DFT results

r²SCAN molecular dynamics gives the recoil ejection of O from the surface of aminated monoclinic HfO2(001), with 3.8 bridging NH2 and 3.8 bridging OH per nm² (kick along the outward normal to the O atom, which has 3 O-Hf bonds to the surface and lies 2.63 Å below the highest atom, 1.06 nm² cell at 0 K, one trajectory after a recoil of 12.42 eV) a rise of the O (at 42.02 fs) of 3.55 Å, a rise of the O (at 51.02 fs) of 4.01 Å, a rise of the O (at 63.02 fs) of 4.55 Å and a rise of the O (at 75.02 fs) of 5.05 Å.